DFT results

Mn2O9P2Sr (space group C2, No. 5) was studied in r²SCAN+U, where its ρ_calc equals 3.81 g cm⁻³ and its decomposition energy (negative if stable) equals 47 meV atom⁻¹.
Bi4CdGa4S (space group R3m, No. 160) (temperature: 300, mass of: Ga, mass: 209.0) was studied in Boltzmann equation in r²SCAN+rVV10, with Ga's mass set to 209 (remark: without scattering by electrons; metallic, and in good metals electrons carry most of the heat; the lattice part leaves out scattering by electrons, so may be too high), where its κl,b (300 K, BTE, r2SCAN, mass substitution on one element) equals 5.97 W/m-K and its phonon thermal conductivity in the c direction at 300 K from the BTE with r2SCAN force constants and one element assigned a different mass equals 3.28 W/m-K.
a (20-21)-oriented AlC2Ta3 MAX phase surface was studied in r²SCAN+rVV10, where its surface energy equals 2.79 J/m².
AlGeTe3 (space group P-31m) was studied in r²SCAN+D4, where its K0 equals 27 GPa.
Ag2Al7Ca3 (space group R-3m, No. 166) was studied in r²SCAN, where its K0 equals 69 GPa.
a (1 0 -2)-oriented Nb2Si4V3 surface (space group P21/c, No. 14) was studied in r²SCAN, where its vacuum work function equals 4.02 eV.
Ga5Rh (space group I4/mcm, No. 140) was studied in r²SCAN, with independent particles, where its 193 nm k value of the film equals 2.45, its n (film, λ = 193 nm) equals 0.96 and its thickness needed to block 193 nm light to OD 3 equals 46 nm.
Within PBEsol, CaZn3Te4 (space group I-42m) (carriers: holes, per-atom: 0.1) is found to have a Tc at a hole doping level of 0.1 per atom of 3.3 K, an anisotropic Tc at a doping of 0.1 holes per atom of 3.3 K, a λ at 0.1 holes/atom of 1.21 and an ω_log at 0.1 holes/atom of 3.2 meV.
Within r²SCAN, CrFe11Si4 (space group R-3m, No. 166) is found to have a ρ_calc of 7.28 g cm⁻³, a decomposition energy (negative if stable) of 44 meV atom⁻¹, an energy of cohesion of 4.76 eV atom⁻¹ and a density of states at the Fermi level of 0.61 per eV per atom.
Ca2N2Zr (space group P-3m1, No. 164) was studied in anisotropic Eliashberg theory in PBEsol, where its superconducting critical temperature Tc (anisotropic Migdal–Eliashberg) equals 0.0 K.
GaSiO3 (space group P1) was studied in HSE06, where its formation energy from the elements equals -2.34 eV atom⁻¹.
Within r²SCAN+rVV10, germanium(IV) selenide (space group Fdd2, No. 43) is found to have a formation energy from the elements of -0.29 eV atom⁻¹. As measured, GeSe2 (phase not stated) has a formation enthalpy of -93.2 kJ/mol (single crystal, 298.15 K, mean of two discrepant calorimetric methods, uncertainty 12 kJ/mol, fluorine combustion).